Within r2SCAN meta-GGA, the (100) surface of Nb4 Pt1 [C2/m] (13.2 Å thick film) is found to have a work function of 3.59 eV. Within r²SCAN+SOC, a Zn substitutional on In in In1 Mg9 Sn2 [P4/mmm] (1 out of 4) (remark: doubtful: it includes the strain energy of another functional's geometry) is found to have a substitution energy of 0.49 eV. An As substitutional on Si in Al1 Ba1 Cu1 Si2 [I-4m2] (1 out of 10) was studied in optB88-vdW, where its density of states within about 0.4 eV of the Fermi level equals 0.333 states/eV per atom. Within DFT (PBEsol), the (11-20) surface of Cu1 F6 Mg1 Na1 [P312] (10.3 Å thick film) is found to have an electron affinity of 7.50 eV. Within optB88-vdW, Ir substituting for Si in Ta2Si [I4/mcm] (1 in 8) (remark: doubtful: it includes the strain energy of another functional's geometry) is found to have a substitution energy of 0.02 eV. V2AlC MAX phase was studied in OFR2, where its density of states within about 0.4 eV of the Fermi level equals 0.547 states/eV per atom. The (110) surface of Ca1 S3 Sn2 [I4/mmm] (11.4 Å thick film) was studied in HSE06 hybrid DFT, where its ionization energy equals 4.64 eV. Within r²SCAN+rVV10, the (11-20) surface of Cd1 K4 Mg1 Sn2 [P-6m2] (10.4 Å thick film) is found to have an electron affinity of 2.58 eV. A (010) thin film of As1 Ir1 Te1 (t ≈ 12 Å, outermost Te atoms replaced with Se) was studied in r2SCAN meta-GGA, where its ionization energy equals 5.51 eV. The (110) surface of Ba1 H4 Mg1 [Cmcm] (7.9 Å thick film) was studied in HSE06 hybrid DFT, where its distance between the film's outermost nuclei equals 6.999 Å and its shortest distance between two atoms equals 1.859 Å. An Ag substitutional on Cd in Cd1 Cu1 Na1 S2 [P3m1] (1 out of 9) was studied in optPBE-vdW (remark: doubtful), where its substitution energy equals 0.68 eV. Within DFT (PBEsol), a neutral Au interstitial in Y3Pt2Au3 [P31m] (24-atom cell) is found to have a density of states within about 0.4 eV of the Fermi level of 0.530 states/eV per atom. Within r2SCAN meta-GGA, the (0001) surface of In2 Pd2 Sc1 [P-3m1] (5.5 Å thick film) (remark: doubtful) is found to have a density of states within about 0.2 eV of the Fermi level of 0.498 states/eV per atom. A neutral vacancy on the Sc sublattice (site 1 of 3) in As4 Sc5 Se1 [Immm] (periodic cell with 30 atoms) was studied in DFT (PBEsol), where its density of states within about 0.4 eV of the Fermi level equals 0.194 states/eV per atom. Within r²SCAN+SOC, a Ga substitutional on Al in Al2 La1 Y1 [P4/mmm] (1 out of 16) is found to have a density of states within about 0.4 eV of the Fermi level of 0.457 states/eV per atom. Cu substituting for B in zinc-blende BP [F-43m] (12.5% Cu) was studied in DFT (PBEsol), where its calculated gap between filled and empty levels equals 0.000 eV.